Within HISS, Si on Ga's site with added H near the interface of Al2SiO5 on GaN(0001) (Al<sub>2</sub>SiO<sub>5</sub>/GaN interface 1, gallium-polar (0001) orientation of the GaN, 3.5 Å into the GaN) (remark: one site in one model; a metastable level in HSE06; the passivant doesn't stay bonded at the defect; the same calculation in HSE06 missed its lab check) is found to have an energy of the +1/0 transition level relative to the valence-band edge of GaN of 1.68 eV.

Within TASK, N on O's site near the interface of SiO2 on the polar faces of GaN (0.7 Å into the amorphous SiO2 from interface 1, the Ga face, (0001), of GaN against SiO2, at a site bonded to 2 Ga + 1 Si) (remark: one site in one model; the same calculation in HSE06 missed its lab check) is found to have an energy of the 0/-1 transition level relative to the valence-band edge of GaN of 1.42 eV.

nitrogen vacancy near the HfO<sub>2</sub>/GaN(0001) interface (0.9 Å deep in GaN from interface 2, the N-polar (000-1) face of GaN in contact with HfO<sub>2</sub>, coordinated by 3 Ga and 1 Hf) was studied in TASK (remark: one site in one model; one charge is only metastable; the same calculation in HSE06 missed its lab check), where its energy of the -1/-2 transition level relative to the valence-band edge of GaN equals 3.39 eV and its energy of the -1/-3 transition level relative to the valence-band edge of GaN equals 3.20 eV.

Within r2SCAN, a near-interface N vacancy complexed with 2 H atoms at Al<sub>2</sub>O<sub>3</sub>/GaN(0001) (Al<sub>2</sub>O<sub>3</sub>/GaN interface 2, nitrogen-polar (000-1) orientation of the GaN, 0.9 Å into the GaN) (remark: one site in one model; one charge is only metastable; the passivant doesn't stay bonded at the defect; the defect moves or rebonds away from this site; includes a wider rearrangement of the stack; an unsure charge correction; the same calculation in HSE06 missed its lab check) is found to have an energy of the +4/+3 transition level relative to the valence-band edge of GaN of -1.48 eV.